PET-OMat-S (machine-learned potential) predicts that Cs2MoI6 (P-3m1) has a Hill-averaged shear modulus G_H of 2.57 GPa, an E_Hill of 6.73 GPa, a stiffness matrix element C11 of 15.21 GPa, a stiffness matrix element C12 of 6.78 GPa, a stiffness matrix element C13 of 1.57 GPa and a stiffness matrix element C33 of 7.96 GPa.
SevenNet-l3i5 (machine-learned potential) gives VPdAu (Pmmn) ((2,2) superlattice) a Hill-averaged shear modulus G_H of 46.93 GPa, an E_Hill of 129.7 GPa, a VRH Poisson's ratio of 0.382, a longitudinal acoustic velocity (polycrystalline average) of 4.394 km s⁻¹, a transverse wave speed c_T in a polycrystalline solid of 1.924 km s⁻¹ and a θ_D from elastic constants of 259.6 K.
MACE-MPA-0 (machine-learned potential) gives Mg2NiAl (P63/mmc) a Hill-averaged shear modulus G_H of 41.99 GPa, an E_Hill of 105.6 GPa, a stiffness matrix element C11 of 137.8 GPa, a stiffness matrix element C12 of 70.24 GPa, a stiffness matrix element C13 of 32.01 GPa and a stiffness matrix element C33 of 118.4 GPa.
PET-OMAD-S (machine-learned potential) gives Pb4Cd2Se3S3 (Pmmm) ((1,1) superlattice) a Hill-averaged shear modulus G_H of 21.48 GPa, an E_Hill of 57.36 GPa, a VRH Poisson's ratio of 0.335, a longitudinal acoustic velocity (polycrystalline average) of 3.362 km s⁻¹, a transverse wave speed c_T in a polycrystalline solid of 1.674 km s⁻¹ and a θ_D from elastic constants of 191.2 K.
PET-OMat-S (machine-learned potential) gives Cu2TlInSe4 (I-4) ((1,1) superlattice) a Hill-averaged shear modulus G_H of 19.02 GPa, an E_Hill of 50.60 GPa, a highest Γ-point phonon frequency of the simulation cell of 188.6 cm-1, a VRH Poisson's ratio of 0.330, a longitudinal acoustic velocity (polycrystalline average) of 3.510 km s⁻¹ and a transverse wave speed c_T in a polycrystalline solid of 1.767 km s⁻¹.
EAM (force field) predicts that Fe3CoPt2 (P2/m) has a Hill-averaged shear modulus G_H of 45.57 GPa, an E_Hill of 126.1 GPa, a highest Γ-point phonon frequency of the simulation cell of 268.8 cm-1, a VRH Poisson's ratio of 0.384, a longitudinal acoustic velocity (polycrystalline average) of 4.163 km s⁻¹ and a transverse wave speed c_T in a polycrystalline solid of 1.808 km s⁻¹.
SevenNet-l3i5 (machine-learned potential) gives PtAuNiGa (P4/mmm) ((2,2) superlattice) a Hill-averaged shear modulus G_H of 31.31 GPa, an E_Hill of 88.11 GPa, a VRH Poisson's ratio of 0.407, a longitudinal acoustic velocity (polycrystalline average) of 3.728 km s⁻¹, a transverse wave speed c_T in a polycrystalline solid of 1.477 km s⁻¹ and a θ_D from elastic constants of 201.8 K.
PET-OMat-S (machine-learned potential) gives Ni2BC (C2/m) ((2,2) superlattice) a Hill-averaged shear modulus G_H of 70.55 GPa, an E_Hill of 190.9 GPa, a VRH Poisson's ratio of 0.353, a longitudinal acoustic velocity (polycrystalline average) of 6.625 km s⁻¹, a transverse wave speed c_T in a polycrystalline solid of 3.158 km s⁻¹ and a θ_D from elastic constants of 523.8 K.
PET-OMat-S (machine-learned potential) predicts that Fe3AlSiGe (P4/mmm) (1 + 1 superlattice) has a Hill-averaged shear modulus G_H of 101.2 GPa, an E_Hill of 259.0 GPa, a stiffness matrix element C11 of 338.5 GPa, a stiffness matrix element C12 of 130.8 GPa, a stiffness matrix element C13 of 121.6 GPa and a stiffness matrix element C33 of 338.8 GPa.
SevenNet-0 (machine-learned potential) gives Li2SiS3 (Cc) a Hill-averaged shear modulus G_H of 12.04 GPa, an E_Hill of 31.60 GPa, a highest Γ-point phonon frequency of the simulation cell of 550.1 cm-1, a VRH Poisson's ratio of 0.313, a longitudinal acoustic velocity (polycrystalline average) of 4.822 km s⁻¹ and a transverse wave speed c_T in a polycrystalline solid of 2.518 km s⁻¹.
SevenNet-l3i5 (machine-learned potential) gives Sc2NiPd (P4/mmm) ((1,1) superlattice) a Hill-averaged shear modulus G_H of 21.33 GPa, an E_Hill of 59.85 GPa, a VRH Poisson's ratio of 0.403, a longitudinal acoustic velocity (polycrystalline average) of 4.610 km s⁻¹, a transverse wave speed c_T in a polycrystalline solid of 1.858 km s⁻¹ and a θ_D from elastic constants of 243.0 K.
PET-MAD-S 1.6 (machine-learned potential) predicts that Hf2Au2InGa (R3m) ((1,1) superlattice) has a Hill-averaged shear modulus G_H of 35.86 GPa, an E_Hill of 98.22 GPa, a VRH Poisson's ratio of 0.369, a longitudinal acoustic velocity (polycrystalline average) of 3.756 km s⁻¹, a transverse wave speed c_T in a polycrystalline solid of 1.709 km s⁻¹ and a θ_D from elastic constants of 207.6 K.
PET-OMat-S (machine-learned potential) gives Co2Ni2In2BiSb (Pm) ((1,1) superlattice) a Hill-averaged shear modulus G_H of 37.61 GPa, an E_Hill of 100.4 GPa, a highest Γ-point phonon frequency of the simulation cell of 230.1 cm-1, a VRH Poisson's ratio of 0.335, a longitudinal acoustic velocity (polycrystalline average) of 4.044 km s⁻¹ and a transverse wave speed c_T in a polycrystalline solid of 2.014 km s⁻¹.
PET-OMAD-S (machine-learned potential) predicts that Hf3Zr3CN (P312) ((2,2) superlattice) has a Hill-averaged shear modulus G_H of 64.57 GPa, an E_Hill of 165.7 GPa, a stiffness matrix element C11 of 210.0 GPa, a stiffness matrix element C12 of 88.51 GPa, a stiffness matrix element C13 of 81.03 GPa and a stiffness matrix element C33 of 222.3 GPa.
PET-OMAD-S (machine-learned potential) gives Cu2C2N2SeS (Pc) ((2,2) superlattice) a Hill-averaged shear modulus G_H of 15.51 GPa, an E_Hill of 42.10 GPa, a VRH Poisson's ratio of 0.357, a longitudinal acoustic velocity (polycrystalline average) of 4.536 km s⁻¹, a transverse wave speed c_T in a polycrystalline solid of 2.140 km s⁻¹ and a θ_D from elastic constants of 274.7 K.
PET-MAD-S 1.6 (machine-learned potential) gives Hf3Zr3Ge2N (P31m) ((1,1) superlattice) a Hill-averaged shear modulus G_H of 48.35 GPa, an E_Hill of 125.9 GPa, a highest Γ-point phonon frequency of the simulation cell of 414.0 cm-1, a VRH Poisson's ratio of 0.302, a longitudinal acoustic velocity (polycrystalline average) of 4.380 km s⁻¹ and a transverse wave speed c_T in a polycrystalline solid of 2.334 km s⁻¹.
PET-OMat-S (machine-learned potential) predicts that CoRhPt4 (Cmmm) ((1,1) superlattice) has a Hill-averaged shear modulus G_H of 86.30 GPa, an E_Hill of 227.9 GPa, a VRH Poisson's ratio of 0.320, a longitudinal acoustic velocity (polycrystalline average) of 4.287 km s⁻¹, a transverse wave speed c_T in a polycrystalline solid of 2.205 km s⁻¹ and a θ_D from elastic constants of 300.2 K.
EAM (force field) gives AgAu (Pmma) (3 + 3 superlattice) a Hill-averaged shear modulus G_H of 30.72 GPa, an E_Hill of 84.90 GPa, a VRH Poisson's ratio of 0.382, a longitudinal acoustic velocity (polycrystalline average) of 3.288 km s⁻¹, a transverse wave speed c_T in a polycrystalline solid of 1.437 km s⁻¹ and a θ_D from elastic constants of 187.8 K.
PBEsol predicts that MgYCuAsP (P3m1) ((2,2) superlattice) (remark: doubtful: differences from other cells or methods may come from unequal k-meshes, smearings or other settings) has a Hill-averaged shear modulus G_H of 45.51 GPa, an E_Hill of 115.0 GPa, a stiffness matrix element C11 of 159.0 GPa, a stiffness matrix element C12 of 50.51 GPa, a stiffness matrix element C13 of 52.58 GPa and a stiffness matrix element C33 of 110.2 GPa.
PET-OMAD-S (machine-learned potential) predicts that Mo2SiP (Pmc21) ((1,1) superlattice) has a Hill-averaged shear modulus G_H of 103.4 GPa, an E_Hill of 265.0 GPa, a highest Γ-point phonon frequency of the simulation cell of 421.9 cm-1, a VRH Poisson's ratio of 0.281, a longitudinal acoustic velocity (polycrystalline average) of 6.847 km s⁻¹ and a transverse wave speed c_T in a polycrystalline solid of 3.776 km s⁻¹.
MACE-MPA-0 (machine-learned potential) predicts that Bi2TaNbO8 (P2) ((1,1) superlattice) has a Hill-averaged shear modulus G_H of 44.42 GPa, an E_Hill of 115.2 GPa, a highest Γ-point phonon frequency of the simulation cell of 720.4 cm-1, a VRH Poisson's ratio of 0.296, a longitudinal acoustic velocity (polycrystalline average) of 4.337 km s⁻¹ and a transverse wave speed c_T in a polycrystalline solid of 2.333 km s⁻¹.
PET-OMat-S (machine-learned potential) gives HfTiWAl2Ga (Cm) ((1,1) superlattice) a Hill-averaged shear modulus G_H of 80.08 GPa, an E_Hill of 202.0 GPa, a highest Γ-point phonon frequency of the simulation cell of 467.3 cm-1, a VRH Poisson's ratio of 0.261, a longitudinal acoustic velocity (polycrystalline average) of 5.323 km s⁻¹ and a transverse wave speed c_T in a polycrystalline solid of 3.027 km s⁻¹.
PET-OMAD-S (machine-learned potential) predicts that Zn2SnGeAs4 (I-4) ((1,1) superlattice) (remark: doubtful: a label or description may not fit the structure that was computed) has a Hill-averaged shear modulus G_H of 32.73 GPa, an E_Hill of 83.31 GPa and a highest Γ-point phonon frequency of the simulation cell of 254.1 cm-1.
MACE-MPA-0 (machine-learned potential) predicts that Pt3PdCoNiSi3Ge3 (P1) (2 + 2 superlattice) has a Hill-averaged shear modulus G_H of 44.40 GPa, an E_Hill of 121.0 GPa, a VRH Poisson's ratio of 0.362, a longitudinal acoustic velocity (polycrystalline average) of 4.385 km s⁻¹, a transverse wave speed c_T in a polycrystalline solid of 2.039 km s⁻¹ and a θ_D from elastic constants of 281.0 K.
PET-OMat-S (machine-learned potential) predicts that CsRbZn2P2 (P-3m1) has a Hill-averaged shear modulus G_H of 21.10 GPa, an E_Hill of 52.28 GPa, a stiffness matrix element C11 of 93.01 GPa, a stiffness matrix element C12 of 27.00 GPa, a stiffness matrix element C13 of 7.96 GPa and a stiffness matrix element C33 of 49.46 GPa.
PBEsol gives Li2MnCl4 (Cmmm) a Hill-averaged shear modulus G_H of 15.71 GPa, an E_Hill of 39.21 GPa, a highest Γ-point phonon frequency of the simulation cell of 345.2 cm-1, a maximum spin magnetic moment on a single atom of 4.411 μB, a magnetocrystalline anisotropy K per atom (K > 0 for an easy axis) of -0.003 meV/atom and a K_u of -0.024 MJ/m³.
MACE-MPA-0+D3(BJ) (machine-learned potential) predicts that CsRbAg2Cd2Se4 (P-4m2) ((1,1) superlattice) has a Hill-averaged shear modulus G_H of 12.58 GPa, an E_Hill of 32.45 GPa, a VRH Poisson's ratio of 0.290, a longitudinal acoustic velocity (polycrystalline average) of 2.702 km s⁻¹, a transverse wave speed c_T in a polycrystalline solid of 1.469 km s⁻¹ and a θ_D from elastic constants of 161.1 K.
PET-OMAD-S (machine-learned potential) predicts that Ba2MgCu3P4 (P-4m2) has a Hill-averaged shear modulus G_H of 40.85 GPa, an E_Hill of 103.5 GPa, a stiffness matrix element C11 of 123.6 GPa, a stiffness matrix element C12 of 58.82 GPa, a stiffness matrix element C13 of 51.56 GPa and a stiffness matrix element C33 of 98.52 GPa.
EAM (force field) predicts that Co3Ni3Pt2 (Pmmm) ((1,1) superlattice) has a Hill-averaged shear modulus G_H of 60.13 GPa, an E_Hill of 164.0 GPa, a VRH Poisson's ratio of 0.363, a longitudinal acoustic velocity (polycrystalline average) of 4.604 km s⁻¹, a transverse wave speed c_T in a polycrystalline solid of 2.132 km s⁻¹ and a θ_D from elastic constants of 315.3 K.
PET-OMat-S (machine-learned potential) gives CoCuPtAl2 (Pmm2) (1 + 1 superlattice) a Hill-averaged shear modulus G_H of 62.99 GPa, an E_Hill of 165.5 GPa, a VRH Poisson's ratio of 0.314, a longitudinal acoustic velocity (polycrystalline average) of 5.018 km s⁻¹, a transverse wave speed c_T in a polycrystalline solid of 2.614 km s⁻¹ and a θ_D from elastic constants of 366.8 K.
MACE-MPA-0 (machine-learned potential) gives TaNbCr3Co (P2/m) (1 + 1 superlattice) a Hill-averaged shear modulus G_H of 75.96 GPa, an E_Hill of 202.0 GPa, a VRH Poisson's ratio of 0.330, a longitudinal acoustic velocity (polycrystalline average) of 5.491 km s⁻¹, a transverse wave speed c_T in a polycrystalline solid of 2.768 km s⁻¹ and a θ_D from elastic constants of 386.7 K.
PET-OMat-S (machine-learned potential) predicts that MgCdY6Al4 (P4/mmm) ((1,1) superlattice) has a Hill-averaged shear modulus G_H of 29.73 GPa, an E_Hill of 75.96 GPa, a stiffness matrix element C11 of 72.98 GPa, a stiffness matrix element C12 of 49.15 GPa, a stiffness matrix element C13 of 49.82 GPa and a stiffness matrix element C33 of 68.63 GPa.